Computed values

crystal, space group, system, theory, remark, vacuum work function [eV], experiment
Au₂In₃, -, "thin film exposing the (0001) face, around 13 Å in thickness", HSE06 hybrid DFT, -, 3.78, -
Ta3WMo, C2/m, "(010) surface, 4.5 Å film", r2SCAN meta-GGA, -, 4.64, -
YScPd₄Sn₂ (11-20), #166, d_slab = 4.6 Å, r2SCAN+SOC, -, 3.51, -
CuAl3, R-3m, "(11-20) surface, 7.0 Å film", HSE06 hybrid DFT, -, 4.20, -
CaMgAuIn (110), #36, d_slab = 8.2 Å, r2SCAN meta-GGA, -, 4.00, -
Ba₄SbBiO (100), #107, d_slab = 13.0 Å, r2SCAN+D4, doubtful, 2.57, -
Ti₃Nb₃GeSi₂ (10-10), #189, d_slab = 11.8 Å, r2SCAN meta-GGA, -, 4.15, -
MnP-type PdGe (110), #62, d_slab = 7.6 Å, r2SCAN+SOC, -, 4.51, -
Y₆AuSe₅ (010), #12, d_slab = 12.1 Å, SOGGA, -, 2.80, -
SrCaInN, Cmcm, "(001) surface, 7.4 Å film", DFT (PBEsol), -, 3.09, -
La₃Rh₂NiSn₃ (10-10), #189, d_slab = 12.9 Å, DFT (PBEsol), -, 2.68, -
LaIr2PdAl4, R-3m, "(10-10) surface, 6.1 Å film", HSE06 hybrid DFT, -, 3.38, -
ScHfP₂ (110), #141, d_slab = 9.2 Å, HISS, -, 3.71, -
TiAl (010), #51, d_slab = 13.5 Å, HSE06 hybrid DFT, -, 4.02, -
LiCo₆Ge₆ (10-11), #191, d_slab = 3.7 Å, SOGGA, -, 4.62, -
TiIrO₄ (110), #109, d_slab = 6.9 Å, r2SCAN+rVV10, -, 6.59, -
MgLaYAl (110), #216, d_slab = 10.6 Å, DFT (PBEsol), -, 3.49, -
GeTe, #166, "freestanding sheet, 4 monolayers", r2SCAN+SOC, doubtful, 4.03, "GeTe (R3m): work function 4.8 eV (2e+20 carriers per cm³, p-type, from Al-Al2O3-GeTe junction, tunnelling)"
Sn₂HgBi₂ (100), #2, d_slab = 8.8 Å, optB86b-vdW, -, 4.43, -
Hf₂Co₃Ge, -, "thin film exposing the (10-10) face, around 9 Å in thickness, indices relative to the ordered structure's axes, outermost Co exchanged for Ni", HSE06 hybrid DFT, -, 4.08, -
BaGa₂Si₂ (100), #63, d_slab = 6.4 Å, DFT-LDA, -, 3.83, -
FeCoNi (001), #62, d_slab = 7.4 Å, HISS, -, 4.01, -
LaCu₂P₂ (100), #129, d_slab = 8.4 Å, vdW-DF2, -, 4.27, -
MgCoGa₂, -, "thin film exposing the (010) face, around 7 Å in thickness, indices relative to the ordered structure's axes, outermost Ga exchanged for Sn", DFT (PBEsol), -, 4.61, -
LuVO₃ perovskite (001), -, d_slab = 7.7 Å, WC, -, 3.28, -
LuPb₂ (100), #139, d_slab = 7.7 Å, MS0, -, 3.65, -
Nb₂Co₂In (101), #127, d_slab = 8.4 Å, DFT (PBEsol), -, 3.96, -
Rh2CoAl3, P4/mmm, "(110) surface, 8.3 Å film", r2SCAN meta-GGA, doubtful, 4.85, -
Ti₄CoAg (110), #123, d_slab = 8.3 Å, DFT (PBEsol), -, 4.01, -
MgY₂Sc (110), #99, d_slab = 14.9 Å, DFT (PBEsol), -, 3.22, -
tetragonal Cr₂B (101), -, d_slab = 6.5 Å, r2SCAN meta-GGA, -, 4.27, Cr2B (phase not stated): work function 2.46 eV (thermionic emission)
Rh₂CuAl₈ (010), #12, d_slab = 6.8 Å, r2SCAN+SOC, -, 4.41, -